Ag2PdZn2 [No. 166]
functional: PBEsol+SOC
cell volume per atom: 15 Å³/atom

AsIn4N2P [No. 25], pressurized to 4.5 GPa
functional: r2SCAN meta-GGA
theoretical band gap E_g: 0.0 eV

Ba2CuO3 [No. 71], +2.4% strain applied along the [010] axis
functional: DFT (PBEsol)
density of states within about 0.2 eV of the Fermi energy: 0.118 states/eV per atom
strain energy per atom: 3.340 meV per atom
uniaxial stress (tension positive): 2.797 GPa

Al4CuIr3 [No. 10]
functional: r2SCAN meta-GGA
reflectance at 589 nm: 51.50 %
real part of the complex refractive index at 589 nm: 2.856
589 nm extinction coefficient: 2.947
real part of the complex refractive index at 193 nm: 2.002
193 nm extinction coefficient: 1.824

Co4CuSe8 [No. 216], uniaxial ε_[001] = +2.4%, ε_⊥ = 0
functional: r2SCAN meta-GGA
density of states within about 0.4 eV of the Fermi energy: 0.533 states/eV per atom
strain energy per atom: 3.133 meV per atom
uniaxial stress (tension positive): 2.333 GPa

PtSe2TaTe2 [No. 164]
functional: rVV10
formation enthalpy: -0.3 eV atom⁻¹

Co3GeTi2 [No. 194]
functional: SevenNet-0 (machine-learned potential)
formation enthalpy: -0.5 eV atom⁻¹

Cd3Mg4Se5Te2 [No. 160]
functional: HSE06 hybrid DFT
theoretical band gap E_g: 0.0 eV

La2N [No. 186]
functional: r2SCAN meta-GGA
density: 6.107 g/cc
average nearest-neighbor distance: 2.548 Å
lattice parameter a: 3.691 Å
c lattice constant: 13.45 Å
⟨d_NN⟩ (La site, 3-fold coordination): 2.550 Å

ordered WSSe0.5Te0.5 [No. 156]
functional: PBE0@PBE
theoretical band gap E_g: 1.8 eV

C2Cl4N3Sb [No. 63]
functional: r2SCAN meta-GGA
remark: doubtful
directionally averaged hole effective mass (harmonic mean): 2.308 m₀

Ta3AgAu2Zn6 [Cmmm]
functional: HSE06 hybrid DFT
cell volume per atom: 16 Å³/atom

L12 FePd3 [No. 221], moments aligned ferromagnetically
functional: HSE06 hybrid DFT
density of states within about 0.4 eV of the Fermi energy: 0.375 states/eV per atom
DOS spin polarization near E_F: -38.82 %
largest local spin magnetic moment μ_spin: 3.750 μ_B
measured: FePd3 (Cu3Au type, Pm-3m): ordered moment = 2.73 μB (for Fe, 300 K, neutron diffraction and magnetization)

Ag4O5Te [No. 79]
functional: r2SCAN-L
density of states within about 0.2 eV of the Fermi energy: 0.368 states/eV per atom

Cs2I6Po [No. 225]
functional: optB88-vdW
theoretical min. direct gap: 1.462 eV

H6SeSBr2 [R3m], +0.5% biaxial strain in the (0001) plane
functional: HSE06+D3
theoretical min. direct gap: 5.540 eV

CaMgP2Se3Te3 [No. 1]
functional: HSE06+D3
theoretical band gap E_g: 2.3 eV

ZrTiFe2Ir2Ga2 [P-4m2], P-4m2 order with 100% unlike pairs
functional: DFT (PBEsol)
density of states within about 0.4 eV of the Fermi energy: 0.359 states/eV per atom

Ba2HfO4 [I4/mmm], at 15 GPa
functional: r2SCAN meta-GGA
cell volume per atom: 15 Å³/atom

CrIrTe [No. 63], pressurized to 6 GPa
functional: rVV10
density of states within about 0.2 eV of the Fermi energy: 0.454 states/eV per atom

AgAuCs2S2 [No. 187]
functional: vdW-DF3-opt1
cell volume per atom: 28 Å³/atom

In2Al4N3P3 [P3m1], on the lattice of In2Al4N3As3
functional: WC
density of states within about 0.4 eV of the Fermi energy: 0.056 states/eV per atom

Ba2CaO6Os [No. 87]
functional: SCAN+rVV10
remark: not the ground state
density of states within about 0.2 eV of the Fermi energy: 0.437 states/eV per atom
DOS spin polarization near E_F: 99.99 %
largest local spin magnetic moment μ_spin: 1.378 μ_B

F6HfLi2 [No. 149]
functional: HSE06 hybrid DFT
remark: doubtful: it includes the strain energy of another functional's geometry
formation enthalpy: -3.6 eV atom⁻¹